Crystal  Space group  Case  Method  Remark  Result
low-density a-InGaZnO$_{4}$ (ρ = 5.24 g/cm³)  -  Ga atom (bonded to 4 O; 3.05 Å from the defect) at an O vacancy (charge +2; the missing O was bonded to 2 Ga and 1 Zn; nearest metals Zn at 2.8 Å, Ga at 3.0 Å, Ga at 3.1 Å, Ga at 3.1 Å and Zn at 3.1 Å)  DFT-r2SCAN  not checked against measurements; a learned potential made the glass; includes a lasting rearrangement of the glass; without the cell's charged background, about 0.2 eV higher per unit of positive charge; with the core hole its sign may differ  initial-state Ga 1s binding energy relative to the average for gallium in the defect-free film 0.55 eV; defect-induced initial-state shift in the Ga 1s binding energy of the same atom 0.11 eV
ZnO  -  N$_{O}$ center, spin state with total moment 2 μB for defect charge +3 and 1 μB for defect charge +2  DD-r2SCAN  one charge is never the lowest (negative U); such values missed their lab check  vertical luminescence energy for conduction-band electron capture, initial defect charge +3 0.62 eV; vertical photoionisation energy for electron release from charge state +2 3.33 eV; vertical hole photoionization energy of the defect in charge state +3 2.73 eV
CH2C adsorbed on Ru/Si-terminated CsCl-type RuSi(110)  -  -  r2SCAN+rVV10//rev-vdW-DF2  the same calculation in rev-vdW-DF2 missed its lab check  formation energy ΔE$_{f}$ with respect to gaseous CH$_{4}$ and H$_{2}$ 2.41 eV
C$_{2}$H$_{5}$ overlayer on IrAl(110) with both Al and Ir exposed  -  lateral cell area: 1.02 nm²  r2SCAN+rVV10//rev-vdW-DF2  not checked against measurements  mean energy of formation per adsorbate from CH$_{4}$(g) and H$_{2}$(g) at 6.8 per nm² 1.30 eV; mean energy of formation per adsorbate from CH$_{4}$(g) and H$_{2}$(g) at 7.8 per nm² 1.49 eV; mean energy of formation per adsorbate from CH$_{4}$(g) and H$_{2}$(g) at 8.8 per nm² 1.78 eV
bilayer of GaSe-type In2SSe (Se-In-In-S from the bottom) on InSe sliding from AbbA BccB to AbbA CaaC stacking  -  site letters run upward, cations lowercase and anions uppercase, layers constrained to equal in-plane lattice constants  r2SCAN+rVV10  not checked against measurements  interlayer binding energy (in AbbA CaaC stacking) 14.84 meV/Å²; sliding barrier (out of AbbA CaaC stacking) 17.79 meV per unit cell; sliding barrier per area (out of AbbA CaaC stacking) 1.306 meV/Å²; sliding barrier (out of AbbA BccB stacking) 17.53 meV per unit cell; peak interlayer shear stress (out of AbbA CaaC stacking) 287 MPa
cyclo[C(CH2CH3)(SiH3)CHCHCHCH] adsorbed on Ni-terminated δ-Ni2Si(100) (axes b < a < c)  -  -  detailed balance with unit sticking on optB88-vdW//rev-vdW-DF2  the same calculation in rev-vdW-DF2 missed its lab check on binding energies  log10(k$_{d}$/s⁻¹) for desorption at 200 °C -10.6; log10(k$_{d}$/s⁻¹) for desorption at 300 °C -5.3; log10(k$_{d}$/s⁻¹) for desorption at 400 °C -1.6
pristine monoclinic ZrO$_{2}$($\bar{1}$11) slab after swapping 3.0 O atoms per nm² for 2 F atoms each  -  A = 1.33 nm² per surface cell  HSE06//r2SCAN+rVV10  -  highest occupied state of the slab relative to the vacuum level -8.14 eV; LUMO level of the slab relative to vacuum -2.98 eV
clean Ru(0001)  -  reaction Ru(acac)2(CO)2 → Ru(acac)2(CO)* + CO* (Ru(acac)2(CO)2 = bis(acetylacetonato)dicarbonylruthenium), slab cell with a surface area of 1.57 nm²  RPBE//r2SCAN+rVV10  r2SCAN+rVV10 missed its lab check on barriers  apparent barrier (transition state vs. separated reactants) 0.60 eV
the reaction Ni(CO)4* → Ni(CO)3* + CO* on Al/Ni-terminated NiAl(110) precovered with 4.3 CO per nm²  -  0.94 nm² cell  optB88-vdW//rev-vdW-DF2  the same calculation in rev-vdW-DF2 missed its lab check on clean surfaces' barriers; any barrier to entering the layer is left out  TS energy vs. gas-phase reactant -0.39 eV
NbIr  Pmma  r2SCAN structure, axes b < c < a  HSE06 + Boltzmann transport with a constant mean free path  not checked against measurements  [ρ(B) − ρ(0)]/ρ(0) (orbital, B ⊥ J, mean of three axes, Bλ = 100 T nm) 2.2 %; [ρ(B) − ρ(0)]/ρ(0) (orbital, B ⊥ J, mean of three axes, Bλ = 1000 T nm) 41 %; orbital contribution to the longitudinal magnetoresistance at Bλ = 100 T nm, averaged over x, y and z 0.56 %; orbital contribution to the longitudinal magnetoresistance at Bλ = 1000 T nm, averaged over x, y and z 8.6 %
ScRuSi  Pnma  r2SCAN structure, axes b < a < c  r2SCAN + Boltzmann transport with a constant mean free path  this method missed its lab check; so anisotropic that a polycrystal's value can lie far from the mean  Hall carrier concentration n$_{H}$ at 295 K (from the magnitude of the mean R$_{H}$) 1.58 ×10²² cm⁻³; μ$_{Hall}$/ℓ (T = 295 K, MFP ℓ in nm) 2.91 cm²/Vs
amorphous WO$_{3}$ with an OH density of 4.1 nm⁻², as a model of native W oxide  -  dichlorobis(cyclopentadienyl)hafnium adsorbed, slab cell with a surface area of 1.46 nm²  transition-state theory on optB88-vdW//r2SCAN+rVV10  not checked against measurements; one patch of a glass that a learned potential made  Arrhenius activation energy of molecular desorption at 250 °C 1.07 eV; log10 of the molecular desorption rate constant in s⁻¹ at 150 °C 5.1; log10 of the molecular desorption rate constant in s⁻¹ at 250 °C 7.6; log10 of the molecular desorption rate constant in s⁻¹ at 350 °C 9.2; log10 of the molecular desorption rate constant in s⁻¹ at 450 °C 10.4